First-principles data

Within r2SCAN, an O atom (bonded to 1 In and 3 Zn; 4.00 Å from the defect) at an O vacancy holding one H (charge +1; as H on metal; the missing O was bonded to 1 Ga and 2 Zn; nearest metals Ga at 1.7 Å, Zn at 2.2 Å, Zn at 2.3 Å, Ga at 3.2 Å and Ga at 3.4 Å) in non-crystalline InGaZnO4 (remark: not checked against measurements; a learned potential made the glass; without the cell's charged background, about 0.2 eV higher per unit of positive charge; with the core hole its sign may differ) is found to have an O 1s binding energy shift without final-state effects, relative to the O average in the defect-free film of 0.12 eV and an O 1s BE shift (initial state only, same atom, defective minus pristine) of 0.02 eV.

Within r2SCAN, an O atom (bonded to 2 In and 2 Zn; 2.45 Å from the defect) at an O vacancy holding one H (charge -1; as H on metal; the missing O was bonded to 3 In and 1 Ga; nearest metals Ga at 1.6 Å, In at 2.2 Å, In at 2.4 Å, In at 2.5 Å and Ga at 3.4 Å) in a-In–Ga–Zn–O with cation ratio In:Ga:Zn = 2:1:2 (remark: not checked against measurements; a learned potential made the glass; the structure isn't a minimum in HSE06; it may ionize in a larger cell; metals trap two of the electrons, and in HSE06 such forms are almost never as stable as charge +1; without the cell's charged background, about 0.2 eV higher per unit of positive charge; with the core hole its sign may differ) is found to have an O 1s binding energy shift without final-state effects, relative to the O average in the defect-free film of -0.46 eV and an O 1s BE shift (initial state only, same atom, defective minus pristine) of -0.26 eV.